First-principles data

r2SCAN+rVV10 run on CaMg5Se6 (space group C2/m, #12), +0.5% biaxial strain in the (100) plane finished: strain energy Es = 0.450 meV/atom, average in-plane normal stress (+ tensile, − compressive) = 0.674 GPa
PET-OMat-S (machine-learned potential) run on CaPd2AsP3 (space group Imm2, #44), +2.4% biaxial strain in the (001) plane finished: strain energy Es = 9.924 meV/atom, average in-plane normal stress (+ tensile, − compressive) = 3.105 GPa
r2SCAN run on SrMg2Ti2O7 (space group Imm2, #44), -3% uniaxial strain along [100] finished: strain energy Es = 7.516 meV/atom, tension-positive uniaxial stress = -6.854 GPa
SevenNet-l3i5 (machine-learned potential) run on palladium ditelluride (PdTe2) (space group P-3m1, #164), -2% uniaxial strain along [11-20] finished: strain energy Es = 1.326 meV/atom, tension-positive uniaxial stress = -0.821 GPa
PET-OMat-S (machine-learned potential) run on NaGdSe2 (space group R-3m, #166), -2.4% biaxial strain in the (0001) plane finished: strain energy Es = 9.083 meV/atom, average in-plane normal stress (+ tensile, − compressive) = -2.295 GPa
r2SCAN+D4 run on Be2Zn3Se4Te (space group R3m, #160), -2% biaxial strain in the (11-20) plane finished: strain energy Es = 7.517 meV/atom, average in-plane normal stress (+ tensile, − compressive) = -2.856 GPa
r2SCAN run on K2TaNbO6 (space group Imm2, #44), -2% biaxial strain in the (010) plane (remark: doubtful: the cell's symmetry or starting geometry may have kept it from a lower structure) finished: strain energy Es = 10.34 meV/atom, average in-plane normal stress (+ tensile, − compressive) = -7.495 GPa
r2SCAN run on Sc3GaN4 (space group Cmmm), -1.5% biaxial strain in the (010) plane, other dimensions held finished: strain energy Es = 8.805 meV/atom, average in-plane normal stress (+ tensile, − compressive) = -8.677 GPa
vdW-DF-C09 run on AlRhF6 (space group R-3, #148), -3% uniaxial strain along [1-100] finished: strain energy Es = 2.886 meV/atom, tension-positive uniaxial stress = -2.905 GPa
HSE06 run on AgCu5 (space group P4/mmm), -0.75% uniaxial strain along [110] (remark: doubtful: the k-mesh, or the interpolation on it, may be too coarse) finished: strain energy Es = 0.010 meV/atom, tension-positive uniaxial stress = -0.324 GPa
PBEsol run on LaAuSO2 (space group P21), -3.6% biaxial strain in the (001) plane, other dimensions held finished: strain energy Es = 18.72 meV/atom, average in-plane normal stress (+ tensile, − compressive) = -4.511 GPa
PBEsol run on ordered AlP0.5As0.5 (space group P-4m2, #115), -1% biaxial strain in the (110) plane finished: strain energy Es = 1.632 meV/atom, average in-plane normal stress (+ tensile, − compressive) = -1.207 GPa